Within MACE-MPA-0 (machine-learned potential), tetragonal ordered Cd0.5Zn0.5CuO2 in P-42m, tetragonal is found to have an enthalpy of formation of -0.91 eV per atom.